With HSE06, we obtain for Li3Bi [#194] a calculated minimum direct energy gap of 1.426 eV.
Calculations on Ti6Ga2C [#123] (uniaxial strain ∥ [001]: -1%) with PET-MAD-S 1.6 (machine-learned potential) yield a mean atomic volume of 15.0 Å^3/atom.